* HgZnCd4Te6 (No. 1): Stillinger-Weber (force field) shear modulus (Hill average) 19.24 GPa, Young's modulus (Hill average) 50.43 GPa, highest zone-centre vibration of the computed cell 249.6 cm⁻¹, energy of mixing from Cd2HgTe3 and Cd2ZnTe3 in the Cc structure 1.394 meV/atom, Poisson's ratio (Hill average) 0.311, longitudinal speed of sound in a polycrystal 3.356 km/s
* AgLi2AsSeS3 (No. 8): PET-MAD-S 1.6 (machine-learned potential) shear modulus (Hill average) 14.08 GPa, Young's modulus (Hill average) 37.59 GPa, highest zone-centre vibration of the computed cell 409.9 cm⁻¹, energy of mixing from Li2AgAsS4 and Li2AgAsSe4 in the I-42m structure 2.100 meV/atom, Poisson's ratio (Hill average) 0.335, longitudinal speed of sound in a polycrystal 3.985 km/s